Simulation summary

Task: estimate the HSE06 hybrid DFT result for manganese substituting for zinc (Mn_Zn) in wurtzite zinc(II) oxide [P63mc] (net spin 3 μB at charge +2 and 4 μB at charge +1) (remark: such values missed their lab check).
Answer: effective mode energy in charge state +2, one-dimensional +2/+1 configuration coordinate 49 meV, reorganization energy in charge state +1, from the optimized geometry of charge state +2 1.22 eV, Huang–Rhys factor S for relaxation in charge state +1 from the geometry of charge state +2 24, effective mode energy in charge state +1, one-dimensional +2/+1 configuration coordinate 47 meV and FWHM at 0 K of the luminescence from electron capture by a centre of charge +2 0.62 eV

Task: estimate the ωB97M-V//ωB97X-D3(BJ) result for gaseous AsH(NCO) (name: hydrido(isocyanato)arsenic) (remark: not checked against measurements).
Answer: adiabatic electron affinity EA_ad 1.65 eV

Q: What does r2SCAN meta-GGA give for an O atom (bonded to 1 In, 1 Ga and 2 Zn; 3.25 Å from the defect) at an O vacancy (charge 0; the missing O was bonded to 1 In, 1 Ga and 2 Zn; nearest metals Ga at 1.5 Å, Zn at 1.8 Å, In at 2.3 Å, Zn at 2.6 Å and Ga at 3.4 Å) in amorphous InGaZnO4 generated with a cooling rate of 270 K/ps (remark: such values missed their lab check; a learned potential made the glass; the structure isn't a minimum in HSE06; includes a lasting rearrangement of the glass)?
A: The ¹⁷O NMR quadrupolar coupling parameter C_Q is 3.24 MHz and the EFG asymmetry parameter η is 0.80.

Task: estimate the RPBE//rev-vdW-DF2 result for the dissociation of Al(N(CH3)2)F2* into AlF2* and N(CH3)2* on Al-terminated γ-TiAl(110).
Answer: Ea from the adsorbed reactant 0.94 eV and ETS − E(gas-phase reactant) -0.67 eV

Task: estimate the HSE06 hybrid DFT result for gold substituting for hafnium (Au_Hf) in monoclinic hafnia [P21/c] (charge 0, spin 1/2, about C1 symmetry, nucleus: Au with 4 O at 1.94 to 2.01 Å, part of the defect, 3.01 Å from the atom with the most spin) (remark: this charge is never the stable one).
Answer: Voronoi atomic spin population ρ 0.010 electrons, atomic p spin population ρp (PAW sphere) -0.001 electrons and d-projected spin magnetization within the atom's PAW sphere 0.010 electrons

Task: estimate the rev-vdW-DF2//r2SCAN+rVV10 result for Hf(OiPr)4 adsorbed on amorphous Al2O3 with 7.2 OH per nm² (coverage 0.45 per nm², intact) (remark: not checked against measurements; one small patch, and a learned potential made the glass; counts from the monomer, though the vapour can be largely dimers; the surface is metastable, as it has a lower form).
Answer: adsorption energy, negative when adsorption is favourable -2.28 eV

Q: What does HSE06 hybrid DFT give for Si on Ga's site in zinc-blende GaAs [F-43m] (with the pure elements as reservoirs) (remark: not checked against measurements)?
A: The defect formation energy at mid-gap is 0.96 eV, the equilibrium charge state for a mid-gap Fermi level is 1 e and the energy of formation for net charge +1 with the electron chemical potential at the VBM is 0.28 eV.

Q: What does rev-vdW-DF2 give for the decomposition of SiH2I2* to SiHI2* + H* over silicon-terminated tetragonal MoSi2(112) with preadsorbed oxygen (12.1 atoms/nm²) (1.24 nm² cell) (remark: this method missed its lab check on clean surfaces' barriers; the layer has a lower arrangement that the search missed; the surface itself rearranges; may include a further rebuilding of the surface; it binds differently on the clean surface)?
A: The TS energy shift, covered minus clean surface, gas-referenced is 0.75 eV.

Q: What does ωB97X-D3(BJ) give for gaseous AlClBr2 (name: dibromochloroaluminium)?
A: The d(Al–Cl) is 2.068 Å, the r(Al-Br) (center to ligand) is 2.218 Å, the bromine–aluminum–bromine angle is 120 ° and the Br–Al–Cl interatomic angle is 120 °.

Q: What does r2SCAN meta-GGA give for self-trapped holes (a peroxide at charge +2) in amorphous In-Zn oxide (In:Zn = 5:1) (charge +2, as a peroxide ion, with O bonded to Zn at 1.98 Å, In at 2.16 Å, and O bonded to In at 2.16 Å, In at 2.34 Å) (remark: a learned potential made the glass)?
A: The bond length d(O-O) is 1.476 Å, the harmonic frequency of the defect's highest localized mode with the host clamped is 867 cm-1 and the average net Bader charge on that O is -0.69 e.

Task: estimate the HSE06 on r2SCAN geometries result for an H atom (neighbours Ga at 1.56 Å (which has 3 O), Zn at 1.92 Å (3 O); nearest O at 2.51 and 2.71 Å) at an O vacancy holding two H (charge +1; as two H on metals; the missing O was bonded to 1 In, 1 Ga and 2 Zn; nearest metals Ga at 1.7 Å, Zn at 1.9 Å, Zn at 2.3 Å, In at 2.8 Å and Zn at 3.5 Å) in amorphous phase of In-Ga-Zn-O with 1:3:2 cation stoichiometry (remark: a learned potential made the glass; this form is never the stable one in HSE06).
Answer: s-orbital spin population in the atom's PAW sphere 0.013 electrons

Q: What does DFT (PBEsol) give for P21/c Hf0.5Zr0.5O2 co-doped with 12.5% La and 6.25% Si on the cation sublattice, charge-compensated by vacancies on 3.12% of O sites (stress-free, one quasi-random Hf13Zr13La4Si2O62 cell) (remark: not checked against measurements)?
A: The relative energy with respect to the ferroelectric Pca2_1 phase is 6.1 meV per formula unit.

Q: What does PBE0-D3(BJ)//ωB97X-D3(BJ) give for the loss of OH from GaH(OH) to give GaH in the gas phase (remark: not checked against measurements)?
A: The BDE at 0 K is 2.91 eV.

Q: What does binary-encounter-Bethe (BEB) theory on Hartree-Fock orbitals with an ωB97M-V threshold give for gaseous TiCl2(NEtMe) (name: dichloro(ethylmethylamido)titanium) (remark: not checked against measurements; Hartree-Fock's electronic state may differ from DFT's)?
A: The electron-impact ionisation rate coefficient for Maxwellian electrons at kT = 2 eV is 4.2e-16 m³/s, the electron-impact ionisation rate coefficient for Maxwellian electrons at kT = 3 eV is 3.4e-15 m³/s, the electron-impact ionisation rate coefficient for Maxwellian electrons at kT = 5 eV is 2.3e-14 m³/s and the electron-impact ionisation rate coefficient for Maxwellian electrons at kT = 10 eV is 1.3e-13 m³/s.

Q: What does r2SCAN + SOC + Boltzmann transport with a constant relaxation time give for sodium zinc antimonide [P4/nmm] (r2SCAN structure) (remark: the same calculation in r2SCAN missed its lab check on Hall coefficients for a constant mean free path; its Fermi surface is small, so slight doping could change this greatly; it has a gap, or nearly one, in some functional, so may be no metal; so anisotropic that a polycrystal's value can lie far from the mean)?
A: The weak-field ordinary Hall coefficient at 295 K with the magnetic field along the a axis is 97.7 ×10⁻¹⁰ m³/C, the initial slope dρ_H/dB of the ordinary Hall resistivity at 295 K for B ∥ c (negative if electron-like) is -164 ×10⁻¹⁰ m³/C and the orientationally averaged weak-field ordinary Hall coefficient at 295 K is 10.3 ×10⁻¹⁰ m³/C.

Task: estimate the r2SCAN meta-GGA result for wurtzite AlN alloyed with B at 16.7% of the cation sites ((0001) film at 0% biaxial strain, one quasi-random Al40B8N48 cell) (remark: not checked against measurements).
Answer: open-circuit longitudinal sound velocity along the c axis 11.19 km/s